Relaxed structures from a DFT study of P on O's site in ZnO (P63mc)

They can include metastable forms and reference structures, such as a clean host or a free molecule. Learned potentials proposed many of the starting structures, and made any amorphous part.

A periodic cell (O69PZn70, charge +1), relaxed in HSE06:
140
Lattice="0 11.2078 -5.2115 8.0885 -8.4059 -5.2115 -8.0885 -8.4059 -5.2115" pbc="T T T"
O -0.003 -9.367 -13.647
O -0.028 -3.648 -13.427
Zn -0.02 -7.52 -12.972
Zn -1.633 -4.693 -12.986
Zn 1.604 -4.729 -13.01
Zn -3.229 -1.849 -12.994
Zn 3.226 -1.85 -13.006
Zn -0.012 -1.731 -12.869
O -0.046 -12.85 -11.071
O -1.641 -10.195 -11.052
O -3.214 -7.456 -11.096
O -4.826 0.83 -11.058
O 1.631 -10.195 -11.045
O -0.008 -7.455 -11.008
O 3.263 -7.461 -10.979
O -1.624 -4.682 -11.024
O 1.618 -4.67 -11.031
O -3.205 -1.899 -11.041
O 3.243 -1.845 -11.036
O -1.648 0.96 -11.036
O 1.632 0.953 -11.037
O 4.928 1 -11.049
O -0.001 -1.824 -10.941
Zn 4.88 -0.908 -10.458
Zn -1.686 -12.013 -10.391
Zn 1.649 -12.025 -10.421
Zn -0.007 -9.319 -10.401
Zn -1.627 -6.539 -10.387
Zn 1.623 -6.534 -10.41
Zn -3.233 -3.753 -10.394
Zn -0.003 -3.734 -10.43
Zn 3.236 -3.728 -10.436
Zn -4.835 -1.019 -10.401
Zn -1.649 -0.899 -10.384
Zn 1.644 -0.908 -10.386
Zn 6.62 1.774 -10.425
Zn -3.289 1.871 -10.415
Zn -0.01 1.863 -10.425
Zn 3.269 1.862 -10.431
Zn -6.459 1.556 -10.287
Zn 0.113 -14.398 -10.029
O -4.831 -6.513 -8.545
O -0.006 -3.759 -8.451
O 3.25 -3.753 -8.455
O 6.466 -3.726 -8.452
O 4.87 -0.917 -8.485
O 3.255 1.875 -8.46
O 6.508 1.885 -8.472
O -1.664 4.652 -8.479
O 1.625 4.659 -8.493
O 4.869 4.67 -8.455
O -1.624 -12.115 -8.422
O 1.603 -12.129 -8.438
O -3.263 -9.331 -8.44
O -0.002 -9.347 -8.425
O 3.261 -9.348 -8.414
O -1.643 -6.557 -8.413
O 1.629 -6.553 -8.424
O 4.93 -6.572 -8.356
O -6.466 -3.729 -8.448
O -3.242 -3.745 -8.426
O -4.84 -0.95 -8.428
O -1.634 -0.934 -8.424
O 1.628 -0.939 -8.422
O -3.254 1.866 -8.443
O -0.004 1.866 -8.448
O -4.889 4.674 -8.399
O -6.459 1.779 -8.326
Zn -0.01 -1.884 -7.861
Zn 3.269 -1.874 -7.868
Zn 1.628 0.941 -7.856
Zn 4.879 0.939 -7.855
Zn -0.019 3.759 -7.882
Zn -4.879 -10.288 -7.825
Zn 1.629 -10.252 -7.803
Zn 4.9 -10.266 -7.824
Zn -1.644 -10.232 -7.798
Zn -3.284 -7.466 -7.811
Zn -0.008 -7.471 -7.824
Zn 3.257 -7.475 -7.837
Zn -4.866 -4.683 -7.825
Zn -1.623 -4.679 -7.817
Zn 1.621 -4.669 -7.839
Zn 4.869 -4.669 -7.836
Zn -6.464 -1.867 -7.81
Zn -3.231 -1.887 -7.788
Zn 6.458 -1.868 -7.815
Zn -1.633 0.936 -7.834
Zn -3.258 3.722 -7.801
Zn 3.216 3.731 -7.823
Zn -1.622 6.518 -7.842
Zn 1.62 6.519 -7.828
Zn -4.811 0.893 -7.739
P -7.047 -7.685 -5.992
O 7.368 -7.631 -5.945
O 1.624 -4.681 -5.858
O -0.022 -1.909 -5.887
O 3.269 -1.869 -5.897
O -1.634 0.913 -5.858
O 1.629 0.931 -5.877
O 3.247 3.749 -5.868
O -0.006 3.775 -5.913
O -1.655 6.484 -5.869
O 1.647 6.479 -5.854
O 0.007 9.107 -5.868
O -3.41 -7.454 -5.826
O -0.065 -7.479 -5.843
O 3.228 -7.47 -5.847
O -1.644 -4.695 -5.841
O -4.877 -4.629 -5.839
O 4.859 -4.636 -5.843
O -3.229 -1.869 -5.813
O -3.248 3.706 -5.823
Zn 1.61 -0.975 -5.35
Zn -0.013 1.898 -5.377
Zn 1.544 -6.545 -5.25
Zn 3.26 1.878 -5.303
Zn -1.712 -6.564 -5.239
Zn -0.015 -3.765 -5.235
Zn -3.23 -3.732 -5.203
Zn 3.192 -3.687 -5.221
Zn -4.824 -0.921 -5.18
Zn -1.593 -0.947 -5.219
Zn 4.822 -0.888 -5.207
Zn -3.204 1.86 -5.157
Zn -1.631 4.638 -5.218
Zn 1.618 4.627 -5.212
Zn -0.011 7.298 -5.198
Zn -4.952 -6.441 -5.136
Zn 4.552 -6.345 -5.105
O 1.636 -1.02 -3.398
O -0.013 1.963 -3.428
O 0.001 -3.785 -3.265
O 3.247 -3.764 -3.252
O -3.245 -3.732 -3.223
O -1.562 -0.94 -3.227
Zn 1.618 0.925 -2.954
Zn -1.477 0.935 -2.691
Zn 0.063 -1.916 -2.625
Zn 0.003 3.745 -2.628

A periodic cell (O69PZn70, charge +2, net moment 1 μB), relaxed in HSE06:
140
Lattice="0 11.2078 -5.2115 8.0885 -8.4059 -5.2115 -8.0885 -8.4059 -5.2115" pbc="T T T"
O -0.046 -9.381 -13.693
O -0.121 -3.74 -13.507
Zn -3.247 -1.849 -13.057
Zn -0.104 -7.578 -12.975
Zn -1.748 -4.706 -12.994
Zn -0.015 -1.851 -12.971
Zn 3.19 -1.809 -13.043
Zn 1.292 -4.874 -12.785
O 0.018 -13.114 -11.057
O -1.601 -10.304 -11.09
O 1.613 -10.272 -11.066
O 3.211 -1.913 -11.102
O -3.235 -1.817 -11.084
O -1.609 0.94 -11.052
O 1.633 0.905 -11.053
O -3.216 -7.487 -11.025
O 0.001 -7.513 -11.019
O 3.245 -7.48 -11.017
O -1.629 -4.667 -11.037
O 0.002 -1.858 -11.01
O 4.85 0.918 -11.044
O -4.878 0.97 -11.041
O 1.564 -4.708 -10.914
Zn 1.649 -12.152 -10.482
Zn -1.577 -6.526 -10.453
Zn -3.217 -3.671 -10.485
Zn -3.228 1.902 -10.479
Zn -1.607 -12.147 -10.431
Zn -0.004 -9.379 -10.405
Zn 1.618 -6.61 -10.357
Zn 3.203 -3.757 -10.405
Zn -0.047 -3.707 -10.357
Zn 4.826 -0.954 -10.44
Zn -4.852 -0.926 -10.431
Zn -1.621 -0.913 -10.414
Zn 1.62 -0.939 -10.389
Zn 0.02 1.847 -10.419
Zn 3.23 1.847 -10.397
Zn 6.455 1.852 -10.402
Zn -0.124 -14.887 -10.257
Zn -6.496 1.734 -10.252
O -5.227 4.446 -8.596
O -1.609 -12.161 -8.461
O 1.594 -12.178 -8.497
O -3.226 -9.424 -8.508
O -1.507 -6.499 -8.489
O 6.444 -3.775 -8.48
O -6.552 -3.692 -8.523
O -3.149 -3.66 -8.519
O 4.832 -0.952 -8.463
O -4.857 -0.949 -8.455
O -3.281 1.867 -8.495
O -1.695 4.672 -8.48
O 0.002 -9.36 -8.433
O 3.237 -9.374 -8.441
O 1.662 -6.558 -8.399
O 4.877 -6.554 -8.434
O 0.02 -3.708 -8.399
O 3.239 -3.75 -8.445
O -1.606 -0.898 -8.446
O 1.622 -0.909 -8.412
O 6.434 1.846 -8.424
O -0.001 1.873 -8.428
O 3.213 1.869 -8.401
O 1.584 4.69 -8.442
O 4.795 4.68 -8.442
O -4.745 -6.47 -8.344
O -6.538 1.74 -8.285
Zn -4.849 -4.403 -8.051
Zn -3.012 -7.591 -8.035
Zn 6.441 -1.915 -7.854
Zn -3.237 3.681 -7.851
Zn -0.038 3.754 -7.864
Zn -4.852 -10.28 -7.806
Zn -1.597 -10.313 -7.809
Zn 1.619 -10.296 -7.819
Zn 4.857 -10.282 -7.81
Zn 0.056 -7.496 -7.794
Zn 3.269 -7.51 -7.802
Zn -1.598 -4.651 -7.824
Zn 1.622 -4.683 -7.811
Zn 4.839 -4.691 -7.806
Zn 3.223 -1.89 -7.833
Zn -6.5 -1.834 -7.826
Zn -3.21 -1.82 -7.808
Zn -0.008 -1.842 -7.806
Zn -4.841 0.892 -7.767
Zn 1.6 0.945 -7.764
Zn 4.82 0.899 -7.818
Zn -1.638 0.957 -7.839
Zn 3.185 3.75 -7.819
Zn -1.63 6.541 -7.839
Zn 1.604 6.563 -7.845
Zn -4.406 -6.26 -6.222
O -4.748 -4.386 -6.058
O -2.964 -7.512 -6.046
O 3.239 -1.885 -5.86
O -1.629 0.977 -5.857
O -3.294 3.74 -5.908
O -0.045 3.767 -5.887
O -1.646 6.535 -5.868
O 1.609 6.585 -5.869
O 0.083 -7.496 -5.823
O 3.267 -7.503 -5.824
O 6.503 -7.474 -5.806
O -1.6 -4.654 -5.847
O 1.629 -4.668 -5.83
O 4.869 -4.683 -5.833
O -3.194 -1.784 -5.84
O -0.002 -1.842 -5.826
O 3.222 3.779 -5.816
O 0.011 9.363 -5.82
O 1.644 0.966 -5.716
Zn 1.635 -0.978 -5.252
Zn 4.869 -0.987 -5.274
Zn -0.046 1.927 -5.264
Zn 3.312 1.925 -5.272
Zn 1.557 4.72 -5.29
Zn -1.494 -6.517 -5.236
Zn 1.672 -6.533 -5.214
Zn 4.847 -6.544 -5.207
Zn 0.022 -3.717 -5.222
Zn 3.249 -3.747 -5.218
Zn -3.153 -3.63 -5.22
Zn -4.856 -0.951 -5.206
Zn -1.594 -0.874 -5.19
Zn -3.248 1.879 -5.194
Zn -1.672 4.672 -5.242
Zn -0.032 7.46 -5.24
P -5.878 -7.14 -4.839
O -3.275 -3.769 -3.253
O -0.024 -3.713 -3.238
O 3.223 -3.72 -3.244
O -1.612 -0.929 -3.209
O 1.632 -0.917 -3.23
O 0.011 1.876 -3.243
Zn 1.671 0.974 -3.12
Zn 0.004 -1.855 -2.592
Zn -1.603 0.932 -2.58
Zn -0.023 3.746 -2.613

A periodic cell (O69PZn70, charge +5), relaxed in HSE06:
140
Lattice="0 11.2078 -5.2115 8.0885 -8.4059 -5.2115 -8.0885 -8.4059 -5.2115" pbc="T T T"
O -0.009 -3.668 -13.675
Zn 0.033 -7.466 -13.302
Zn 1.604 -4.583 -13.084
Zn -3.141 -1.878 -13.074
Zn -1.585 -4.633 -13.034
Zn 3.221 -1.853 -13.027
Zn 0.027 -1.815 -13.036
P 2.214 -8.938 -11.501
O 1.032 -7.881 -11.363
O 1.466 -10.294 -11.267
O -0.004 -13.026 -11.099
O -1.678 -10.276 -11.094
O -3.233 -7.507 -11.058
O 1.606 -4.655 -11.096
O 3.203 -1.874 -11.066
O -3.2 -1.836 -11.057
O 0.01 -1.836 -11.065
O -1.565 0.937 -11.057
O -1.586 -4.63 -11.043
Zn -4.861 -0.937 -11.008
O 1.636 0.935 -11.035
O 4.874 0.921 -10.923
O -4.85 0.98 -10.855
Zn -6.578 2.02 -10.621
Zn -3.091 1.961 -10.508
Zn -0.015 -14.888 -10.434
Zn 1.643 -12.259 -10.442
Zn -1.639 -12.168 -10.45
Zn -3.245 -3.68 -10.445
Zn 0.008 -3.657 -10.405
Zn 3.223 -3.695 -10.395
Zn 4.795 -0.963 -10.38
Zn -1.584 -0.91 -10.415
Zn 1.625 -0.921 -10.398
Zn 0.046 1.866 -10.394
Zn 3.236 1.865 -10.387
Zn 6.443 1.922 -10.362
Zn -0.169 -9.555 -10.292
Zn -1.976 -6.324 -10.33
Zn 1.503 -6.292 -10.244
O -6.471 -3.861 -8.559
O 7.944 -0.913 -8.575
Zn -4.88 1.113 -8.634
O -6.545 2.003 -8.61
O -1.587 -12.098 -8.481
O 1.633 -12.086 -8.508
O -4.819 -6.533 -8.497
O -1.575 -6.541 -8.481
O 6.436 -3.761 -8.462
O -3.222 -3.726 -8.462
Zn -6.722 -2.029 -8.482
O -3.19 1.892 -8.492
O -4.851 4.698 -8.479
O -1.628 4.659 -8.458
O -3.205 -9.33 -8.41
O 0.048 -9.318 -8.449
O 1.624 -6.533 -8.404
O 4.827 -6.545 -8.43
O 3.211 -3.754 -8.431
O 0.02 -3.743 -8.438
O 4.791 -0.952 -8.417
O -1.62 -0.934 -8.438
O 1.625 -0.943 -8.432
O -0.001 1.842 -8.431
O 3.237 1.862 -8.416
O 6.485 1.882 -8.361
O 1.606 4.657 -8.369
O 4.874 4.679 -8.419
O 3.335 -9.322 -8.213
Zn 6.386 -1.893 -7.859
Zn -1.595 -10.275 -7.793
Zn 1.66 -10.278 -7.768
Zn -4.841 -10.184 -7.828
Zn -3.232 -7.451 -7.828
Zn 0.001 -7.476 -7.755
Zn -4.833 -4.685 -7.85
Zn -1.579 -4.674 -7.8
Zn 4.817 -4.644 -7.757
Zn 0.043 -1.869 -7.811
Zn 3.204 -1.892 -7.76
O -5.342 -0.643 -7.77
Zn -1.612 0.932 -7.826
Zn 1.627 0.92 -7.824
Zn 4.843 0.913 -7.842
Zn -0.036 3.702 -7.84
Zn 3.264 3.724 -7.844
Zn -3.253 3.767 -7.84
Zn -1.656 6.508 -7.843
Zn 1.54 6.5 -7.82
Zn 3.234 -7.425 -7.678
Zn 1.62 -4.626 -7.704
Zn -2.986 -2.01 -7.688
Zn 4.957 -10.353 -7.636
O -3.22 -7.418 -5.873
O -6.474 -7.345 -5.916
O -4.817 -4.631 -5.885
O -3.282 3.741 -5.859
O -0.066 3.699 -5.862
O 3.293 3.717 -5.861
O -1.696 6.525 -5.875
O -0.05 9.392 -5.869
O 0.012 -7.478 -5.817
O 6.468 -7.447 -5.809
O -1.59 -4.672 -5.845
O 4.816 -4.664 -5.789
O -3.079 -1.914 -5.782
O 0.067 -1.897 -5.836
O 3.235 -1.913 -5.771
O -1.652 0.899 -5.845
O 1.61 0.905 -5.84
O 3.228 -7.458 -5.749
O 1.633 -4.68 -5.746
O 1.575 6.518 -5.686
Zn 1.612 4.522 -5.357
Zn -0.136 7.527 -5.375
Zn 3.201 1.849 -5.256
Zn -4.836 -6.506 -5.238
Zn -1.593 -6.527 -5.207
Zn 4.853 -6.531 -5.174
Zn -3.199 -3.802 -5.163
Zn 0.004 -3.745 -5.175
Zn -1.449 -0.936 -5.166
Zn 1.649 -0.941 -5.184
Zn 4.814 -0.948 -5.185
Zn 0.022 1.842 -5.24
Zn -1.628 4.704 -5.226
Zn 1.607 -6.548 -5.138
Zn 3.225 -3.747 -5.087
Zn -2.89 2.09 -5.064
Zn -4.247 -0.835 -4.775
O -0.05 1.848 -3.275
O -3.25 -3.723 -3.217
O -0.024 -3.728 -3.187
O -1.647 -0.925 -3.221
O 1.623 -0.906 -3.187
O 3.221 -3.715 -3.014
Zn 1.616 1.008 -2.675
Zn -0.011 -1.845 -2.637
Zn -0.041 3.698 -2.644
Zn -1.617 0.919 -2.55

A periodic cell (O69PZn70, charge +7), relaxed in HSE06:
140
Lattice="0 11.2078 -5.2115 8.0885 -8.4059 -5.2115 -8.0885 -8.4059 -5.2115" pbc="T T T"
P 1.675 -4.574 -14.095
Zn -1.641 -4.666 -14.008
O -0.013 -9.495 -13.758
O 0.386 -3.895 -13.57
O -1.385 -6.29 -13.058
Zn -0.349 -7.884 -13.007
Zn -3.201 -1.838 -13.046
Zn 0.034 -1.762 -12.971
Zn 3.177 -1.767 -12.96
Zn 0.178 -5.569 -12.072
Zn -0.067 -14.855 -11.247
O 0.015 -12.978 -11.146
O 1.641 -10.268 -11.114
O -1.584 -10.239 -11.095
O 0.086 -7.456 -11.091
O 3.214 -7.475 -11.067
O -3.2 -1.822 -11.067
O 4.772 0.886 -11.08
O -4.802 0.97 -11.064
O -3.218 -7.512 -11.003
O -0.001 -1.858 -11.034
O 3.164 -1.908 -11.034
O -1.575 0.92 -11.038
O 1.608 0.946 -11.024
O 1.405 -4.779 -10.877
Zn -6.473 1.7 -10.727
Zn 3.167 -3.775 -10.454
Zn -4.853 -0.902 -10.456
Zn -1.61 -12.116 -10.441
Zn 1.608 -12.103 -10.429
Zn 0.057 -9.454 -10.392
Zn 4.812 -0.967 -10.408
Zn -1.609 -0.904 -10.356
Zn -3.163 1.835 -10.408
Zn 3.212 1.855 -10.365
Zn -3.545 -3.508 -10.318
Zn 1.629 -0.859 -10.347
Zn 0.007 1.844 -10.317
Zn -1.583 -7.015 -10.224
Zn 1.736 -6.646 -10.178
Zn 0.321 -3.43 -10.083
O -6.432 -3.725 -8.55
O -1.561 -12.176 -8.469
O 1.605 -12.125 -8.463
O -3.179 -9.361 -8.467
O -0.007 -9.32 -8.458
O 3.193 -9.346 -8.467
O 6.404 -3.775 -8.525
O -3.212 -3.703 -8.461
O 3.169 -3.72 -8.49
O -4.859 -0.879 -8.477
O -5.123 4.584 -8.53
O 4.872 4.725 -8.505
O -4.788 -6.518 -8.391
O -1.578 -6.537 -8.412
O 4.78 -6.529 -8.439
O -1.614 -0.919 -8.392
O 1.604 -0.905 -8.376
O 4.882 -0.864 -8.434
O -3.231 1.854 -8.438
O 3.277 1.874 -8.383
O -6.412 2.352 -8.44
O -1.673 4.653 -8.438
O 1.629 4.655 -8.408
O 1.611 -6.557 -8.294
O -0.006 -3.692 -8.269
O 0.016 1.852 -8.318
Zn 4.726 -10.36 -7.874
Zn -4.769 -10.302 -7.857
Zn -4.855 -4.617 -7.864
Zn 4.782 -4.643 -7.858
Zn -6.42 -1.89 -7.862
Zn 3.272 3.767 -7.855
Zn 1.643 6.535 -7.866
Zn -1.581 -10.3 -7.796
Zn 1.59 -10.244 -7.778
Zn -3.187 -7.532 -7.82
Zn -1.632 -4.668 -7.789
Zn 6.392 -1.969 -7.845
Zn 3.241 -1.86 -7.842
Zn -3.235 -1.825 -7.786
Zn -4.773 0.915 -7.779
Zn -1.613 0.923 -7.754
Zn -3.178 3.664 -7.802
Zn -0.007 3.766 -7.843
Zn -1.653 6.524 -7.84
Zn 0.016 -7.511 -7.688
Zn 3.222 -7.533 -7.745
Zn 1.635 -4.681 -7.713
Zn -0.014 -1.794 -7.676
Zn 1.658 0.95 -7.73
Zn 4.842 0.962 -7.745
O -4.872 -4.596 -5.889
O 4.865 -4.602 -5.893
O 3.237 -1.883 -5.866
O -3.335 3.727 -5.884
O 3.263 3.744 -5.866
O -1.684 6.533 -5.873
O 1.649 6.563 -5.88
O -0.023 9.305 -5.867
Zn 6.402 -9.394 -5.827
O -3.185 -7.52 -5.842
O 3.222 -7.507 -5.795
O -1.653 -4.693 -5.833
O 1.626 -4.689 -5.769
O -3.238 -1.849 -5.821
O -0.047 3.76 -5.834
O 0.002 -7.512 -5.748
O -0.02 -1.868 -5.715
O -1.639 0.931 -5.712
O 6.473 -7.483 -5.576
O 1.642 0.949 -5.634
Zn -4.598 -6.382 -5.503
Zn -0.02 1.911 -5.397
O -6.478 -7.411 -5.251
Zn 4.698 -6.408 -5.307
Zn -1.702 4.676 -5.278
Zn 1.585 4.692 -5.314
Zn -0.029 7.373 -5.323
Zn 1.607 -6.555 -5.17
Zn -1.573 -6.536 -5.19
Zn -0.018 -3.787 -5.218
Zn -3.221 -3.705 -5.226
Zn 3.23 -3.732 -5.203
Zn -1.645 -0.967 -5.156
Zn 1.645 -1.014 -5.223
Zn 4.844 -1.028 -5.222
Zn -4.864 -0.947 -5.217
Zn -3.291 1.889 -5.214
Zn 3.329 1.925 -5.206
O -3.299 -3.809 -3.26
O -0.021 -3.794 -3.237
O 3.267 -3.738 -3.236
O 1.647 -0.963 -3.169
Zn 1.66 0.932 -3.186
O -1.658 -0.967 -3.086
Zn -1.7 0.943 -2.929
O 0.006 1.86 -2.897
Zn 0.024 -1.953 -2.728
Zn 0.001 3.91 -2.737

A periodic cell (O69PZn70, charge +6, net moment 1 μB), relaxed in HSE06:
140
Lattice="0 11.2078 -5.2115 8.0885 -8.4059 -5.2115 -8.0885 -8.4059 -5.2115" pbc="T T T"
P 1.631 -4.739 -14.049
Zn -1.663 -4.677 -13.93
O 0.036 -9.392 -13.735
O 0.339 -4.043 -13.526
Zn -0.043 -7.616 -13.163
Zn -3.197 -1.847 -13.045
Zn 3.172 -1.756 -12.946
Zn 0.027 -1.727 -12.942
Zn -0.095 -5.26 -11.783
Zn -0.058 -14.865 -11.195
O 0.043 -7.292 -11.196
O 0.026 -12.992 -11.123
O -1.573 -10.226 -11.098
O 1.626 -10.232 -11.106
O -3.207 -7.475 -11.086
O 3.239 -7.474 -11.061
O -3.183 -1.843 -11.07
O -4.767 0.936 -11.114
O -1.575 0.933 -11.066
O 1.604 0.943 -11.05
O 4.777 0.874 -11.062
O 3.17 -1.902 -11.033
O 0.017 -1.828 -11.017
O 1.49 -4.698 -10.844
Zn 6.423 1.709 -10.575
Zn 0.034 -9.344 -10.455
Zn -4.841 -0.918 -10.459
Zn -1.6 -12.093 -10.449
Zn 1.609 -12.074 -10.439
Zn 3.2 -3.757 -10.416
Zn -3.422 -3.581 -10.366
Zn 4.821 -0.986 -10.409
Zn -1.612 -0.888 -10.368
Zn -3.172 1.84 -10.425
Zn 3.208 1.852 -10.377
Zn -1.641 -6.77 -10.3
Zn 1.739 -6.587 -10.263
Zn 1.647 -0.847 -10.326
Zn 0.012 1.854 -10.342
Zn 0.276 -3.412 -10.046
O -1.562 -12.168 -8.47
O 1.601 -12.142 -8.469
O 3.215 -9.358 -8.461
O -3.167 -9.336 -8.497
O 0.009 -9.305 -8.505
O -6.424 -3.725 -8.523
O -3.204 -3.719 -8.473
O 6.441 -3.723 -8.496
O -4.845 -0.886 -8.484
O 6.533 1.836 -8.527
O -3.231 1.853 -8.458
O -5.177 4.457 -8.505
O 4.859 4.718 -8.516
O 1.612 -6.562 -8.354
O -4.788 -6.517 -8.431
O -1.592 -6.533 -8.427
O 4.811 -6.533 -8.396
O 3.198 -3.726 -8.447
O -1.608 -0.922 -8.404
O 1.604 -0.905 -8.357
O 4.846 -0.934 -8.442
O 0.016 1.853 -8.351
O 3.237 1.858 -8.39
O -6.443 2.202 -8.388
O -1.681 4.633 -8.427
O 1.614 4.647 -8.413
O 0.005 -3.684 -8.222
Zn -4.715 -10.332 -7.912
Zn -4.84 -4.63 -7.856
Zn 4.831 -4.63 -7.851
Zn -6.422 -1.875 -7.863
Zn 6.461 -1.872 -7.86
Zn 4.863 0.928 -7.856
Zn 3.255 3.747 -7.863
Zn 1.634 6.529 -7.863
Zn -1.567 -10.272 -7.827
Zn 4.774 -10.343 -7.825
Zn 1.596 -10.236 -7.807
Zn -3.196 -7.514 -7.821
Zn 3.214 -7.527 -7.769
Zn -1.627 -4.672 -7.78
Zn 3.233 -1.871 -7.8
Zn -3.232 -1.841 -7.811
Zn -4.768 0.911 -7.783
Zn -1.609 0.929 -7.773
Zn -3.175 3.637 -7.758
Zn -0.009 3.747 -7.813
Zn -1.65 6.508 -7.832
Zn 0.011 -7.496 -7.734
Zn 1.652 -4.701 -7.731
Zn -0.014 -1.782 -7.654
Zn 1.634 0.951 -7.706
Zn -6.456 -9.485 -5.885
O -4.881 -4.623 -5.87
O 4.883 -4.605 -5.88
O 3.281 3.747 -5.876
O -1.657 6.53 -5.864
O 1.661 6.544 -5.881
O -0.028 9.277 -5.913
O -3.218 -7.505 -5.842
O -0.011 -7.503 -5.785
O 3.209 -7.506 -5.808
O -1.66 -4.701 -5.821
O 1.629 -4.696 -5.78
O -3.247 -1.867 -5.848
O 3.234 -1.864 -5.81
O -1.643 0.941 -5.77
O -3.301 3.722 -5.842
O -0.024 3.741 -5.808
O 6.451 -7.497 -5.658
O -0.018 -1.862 -5.694
O 1.614 0.94 -5.589
Zn -4.639 -6.4 -5.391
Zn 4.711 -6.428 -5.325
Zn 4.872 -0.967 -5.261
Zn -0.065 1.904 -5.266
Zn 1.616 4.681 -5.291
Zn 0.002 7.38 -5.298
O -6.527 -7.514 -5.212
Zn 1.596 -6.561 -5.174
Zn -1.586 -6.548 -5.184
Zn -0.017 -3.792 -5.23
Zn -3.225 -3.706 -5.213
Zn 3.238 -3.744 -5.222
Zn 1.632 -1.015 -5.172
Zn -4.85 -0.943 -5.211
Zn -1.668 -0.937 -5.179
Zn -3.261 1.872 -5.16
Zn 3.326 1.915 -5.249
Zn -1.669 4.68 -5.249
O -0.025 -3.808 -3.251
O 3.267 -3.764 -3.252
O -3.301 -3.815 -3.246
O -1.686 -0.968 -3.188
Zn 1.652 0.953 -3.197
O 1.631 -0.955 -3.03
O -0.019 1.853 -2.91
Zn -0.085 -1.964 -2.731
Zn 0.007 3.895 -2.716
Zn -1.741 0.868 -2.646

A periodic cell (O69PZn70, charge +5), relaxed in HSE06:
140
Lattice="0 11.2078 -5.2115 8.0885 -8.4059 -5.2115 -8.0885 -8.4059 -5.2115" pbc="T T T"
P 1.604 -4.703 -14.011
Zn -1.731 -4.743 -13.896
O 0.025 -9.325 -13.708
O 0.301 -4.018 -13.517
Zn -0.104 -7.549 -13.022
Zn -3.199 -1.868 -13.028
Zn 3.176 -1.779 -12.963
Zn 0.036 -1.729 -12.943
Zn -0.445 -4.755 -11.592
Zn -0.079 -14.878 -11.173
O 0.021 -13.007 -11.124
O -1.59 -10.252 -11.086
O 1.604 -10.236 -11.097
O -3.215 -7.482 -11.069
O -0.012 -7.399 -11.101
O 3.19 -7.436 -11.06
O -3.142 -1.935 -11.06
O -4.777 0.889 -11.061
O -1.585 0.915 -11.057
O 4.765 0.859 -11.087
O 1.609 0.972 -11.067
O 3.175 -1.908 -11.042
O 0.054 -1.814 -11.007
O 1.401 -4.631 -10.892
Zn -6.447 1.621 -10.71
Zn 6.418 1.681 -10.592
Zn 1.61 -12.077 -10.457
Zn -3.027 -3.819 -10.52
Zn 3.179 -3.783 -10.456
Zn -4.783 -1.027 -10.456
Zn -1.605 -12.106 -10.444
Zn 0.003 -9.311 -10.441
Zn -1.671 -6.55 -10.384
Zn 1.61 -6.527 -10.352
Zn 4.826 -0.995 -10.413
Zn -1.61 -0.917 -10.374
Zn -3.177 1.83 -10.426
Zn 0.001 1.863 -10.366
Zn 3.222 1.87 -10.394
Zn 1.682 -0.803 -10.348
Zn 0.466 -3.264 -9.868
O 6.48 1.781 -8.581
O 4.824 4.717 -8.559
O -1.563 -12.189 -8.462
O 1.609 -12.147 -8.48
O -3.195 -9.359 -8.468
O 3.22 -9.357 -8.486
O -0.005 -9.332 -8.476
O -6.427 -3.71 -8.516
O -3.159 -3.737 -8.537
O 3.179 -3.738 -8.477
O 6.449 -3.713 -8.498
O -4.845 -0.9 -8.479
O -3.242 1.857 -8.454
O -6.46 2.199 -8.466
O 1.595 -6.55 -8.404
O -4.804 -6.519 -8.412
O -1.604 -6.528 -8.448
O 4.81 -6.527 -8.404
O 4.838 -0.951 -8.45
O -1.612 -0.915 -8.404
O 1.6 -0.913 -8.377
O 0.005 1.857 -8.371
O 3.229 1.861 -8.409
O -5.201 4.469 -8.437
O -1.679 4.636 -8.428
O 1.609 4.642 -8.406
O 0.04 -3.665 -8.115
Zn -4.771 -10.317 -7.855
Zn -4.803 -4.598 -7.918
Zn 4.831 -4.617 -7.866
Zn -6.451 -1.853 -7.854
Zn -3.229 -1.887 -7.851
Zn 1.63 6.529 -7.854
Zn -1.586 -10.29 -7.824
Zn 4.774 -10.347 -7.847
Zn 1.601 -10.237 -7.828
Zn -3.181 -7.517 -7.85
Zn -0.007 -7.493 -7.778
Zn 3.188 -7.517 -7.818
Zn -1.613 -4.679 -7.78
Zn 3.231 -1.887 -7.806
Zn 6.471 -1.857 -7.844
Zn -4.758 0.887 -7.77
Zn -1.614 0.936 -7.773
Zn 4.835 0.906 -7.836
Zn -3.185 3.648 -7.77
Zn -0.011 3.743 -7.798
Zn 3.25 3.743 -7.834
Zn -1.639 6.52 -7.839
Zn 1.675 -4.736 -7.688
Zn 1.626 0.958 -7.719
Zn -0.029 -1.739 -7.612
O 3.193 -7.5 -5.85
O -4.878 -4.619 -5.905
O 4.874 -4.605 -5.895
O -3.259 -1.858 -5.869
O 3.353 3.756 -5.857
O -1.645 6.531 -5.867
O 1.656 6.54 -5.871
O -0.007 9.28 -5.911
O -3.231 -7.514 -5.846
O -0.021 -7.494 -5.809
O -1.656 -4.695 -5.813
O 3.245 -1.87 -5.829
O -1.654 0.95 -5.769
O -3.295 3.729 -5.848
O 0.006 3.741 -5.795
O 6.433 -7.516 -5.676
O 1.643 -4.699 -5.744
O -0.024 -1.842 -5.674
O 1.611 0.953 -5.642
Zn -4.683 -6.415 -5.476
Zn 4.702 -6.434 -5.354
Zn -1.649 4.678 -5.252
Zn 1.688 4.672 -5.287
Zn 0.004 7.38 -5.263
O -6.525 -7.46 -5.183
Zn 1.588 -6.574 -5.167
Zn -1.599 -6.547 -5.191
Zn -0.01 -3.778 -5.228
Zn -3.234 -3.703 -5.229
Zn 3.251 -3.731 -5.19
Zn 1.65 -1 -5.187
Zn 4.878 -0.956 -5.238
Zn -4.874 -0.925 -5.239
Zn -1.684 -0.933 -5.17
Zn -3.287 1.874 -5.167
Zn -0.062 1.9 -5.245
Zn 3.315 1.916 -5.247
O -3.3 -3.823 -3.259
O -0.018 -3.791 -3.245
O 3.271 -3.759 -3.221
O -1.675 -0.976 -3.179
O 1.642 -0.963 -3.14
Zn 1.651 0.933 -3.144
O -0.023 1.847 -2.924
Zn -0.03 -1.934 -2.713
Zn 0.014 3.889 -2.716
Zn -1.751 0.863 -2.64
